Calculated properties

r2SCAN with a full core hole predicts that an O atom (neighbours Ga at 1.85 Å (which has 4 O), In at 2.10 Å (5 O), In at 2.19 Å (5 O), In at 2.64 Å (6 O)) in a-InGaO (In:Ga = 3:1) (non-defective cell, melt-quench realization 6, spectrum broadened by 1 eV, photon energies calibrated using the experimental ZnO peak) (remark: such values missed their lab check; a learned potential made the glass) has an onset of the O K-edge absorption (where the cross-section reaches 0.25 Mb) of 532.00 eV, a centroid of the O K-edge absorption (over 528 to 548 eV) of 538.25 eV, a peak energy of the O K-edge absorption (1st of 3 peaks) of 534.4 eV, a peak energy of the O K-edge absorption (2nd of 3 peaks) of 538.3 eV and a peak energy of the O K-edge absorption (3rd of 3 peaks) of 542.3 eV.